First-principles data

[r²SCAN] Ba2TlTaO6 (Fm-3m), -1.6% uniaxial strain along [001]: wavenumber of the lowest-lying optical phonon at the Brillouin zone centre (negative if imaginary) = -95.90 cm-1